{"formula": "cubic scandium gallium carbide Sc3GaC", "sg": "Pm-3m", "xc": "rev-vdW-DF2", "G_H [GPa]": 87.20, "Young's modulus E in the Hill approximation [GPa]": 204.5, "elastic stiffness coefficient c11 [GPa]": 238.0, "elastic stiffness coefficient c12 [GPa]": 37.32, "elastic stiffness coefficient c44 [GPa]": 79.38, "ν_H": 0.173}
{"formula": "rhombohedral GeSe", "sg": "R3m", "xc": "DFT-LDA", "G_H [GPa]": 35.81, "Young's modulus E in the Hill approximation [GPa]": 87.89, "elastic stiffness coefficient c11 [GPa]": 123.6, "elastic stiffness coefficient c12 [GPa]": 27.17, "elastic stiffness coefficient c13 [GPa]": 34.87}